formula, space group, case, functional, result
Ca2 Mg1 Pd2, "Immm, orthorhombic", "(0 1 0) surface plane, 11.7 Å film", DFT-r2SCAN, density of electronic states g(E) within roughly 0.2 eV on either side of the Fermi level 0.480 states/eV per atom
O3-sodium titanium disulfide, -, "(11-20) surface plane, 3.5 Å film", DFT-PBEsol, density of electronic states g(E) within roughly 0.2 eV on either side of the Fermi level 1.197 states/eV per atom
GeP (germanium monophosphide), "R3m, rhombohedral", "nanosheet, 4 layers", rVV10, density of electronic states g(E) within roughly 0.2 eV on either side of the Fermi level 0.053 states/eV per atom
MnCoGa, I4mm, "(100) surface, 4.4 Å film", HSE12, density of electronic states g(E) within roughly 0.2 eV on either side of the Fermi level 0.207 states/eV per atom; spin polarisation in the vicinity of the Fermi level 63.39 %; largest local magnetic moment (spin contribution) 4.230 μ_B